{"formula": "MgLa4Ru", "sg": "F-43m, cubic", "case": "iron dopant on a ruthenium site, 1 out of 4", "xc": "r2SCAN meta-GGA", "theoretical occupied-unoccupied gap [eV]": 0.000}
{"formula": "Sr3Al2Ge4", "sg": "C2/m, monoclinic", "xc": "HSE06 hybrid DFT", "theoretical occupied-unoccupied gap [eV]": 0.000}
{"formula": "SnGe11", "sg": "P-4m2", "case": "P substituting for Ge (site 1 of 6), 1 in 44", "xc": "HSE06 hybrid DFT", "theoretical occupied-unoccupied gap [eV]": 0.000}
{"formula": "In4BiTe2", "sg": "I4_1/amd, tetragonal", "xc": "r2SCAN meta-GGA", "theoretical occupied-unoccupied gap [eV]": 0.000}